Within GGA-PBEsol, KPbIrH6 (P3m1, No. 156) is found to have a volume of 12.9 Å³/atom.
Ti2SSe2Te (P3m1, No. 156) was studied in r2SCAN+D3(BJ), where its volume equals 22.5 Å³/atom.
Within r²SCAN, Cu6InGa (P-6m2, No. 187) is found to have a phonon-limited resistivity at 300 K of 5.7 μΩ cm.
BiInSb2Te6 (Imm2, No. 44) was studied in rSCAN, where its density of states within about 0.2 eV of the Fermi level equals 0.441 states/eV per atom.
NbMoPd (P4/nmm, No. 129) (ε_biax = -1% in the (001) plane) was studied in HSE, where its calculated band gap equals 0.00 eV.
Within r2SCAN+D3(BJ), TaNb3Se2 (P4mm) (+3% biaxial strain in the (001) plane) is found to have a lattice constant a of 3.480 Å, a lattice constant c of 9.618 Å, a density of 8.805 g/cm³, a mean distance to the nearest neighbour of 2.718 Å, a shortest distance from Se to its first shell of neighbours of 2.694 Å and a longest distance from Se to its first shell of neighbours of 2.763 Å.
SrCu2O2 (I4_1/amd, No. 141) (under uniaxial strain of +1% in the [001] direction) was studied in GGA-PBEsol (remark: without LO-TO splitting), where its top optical phonon equals 601 cm-1.
Mg2BeZn3Te6 (P3m1, No. 156) was studied in GGA-PBEsol, where its elastic Debye temperature equals 214.3 K.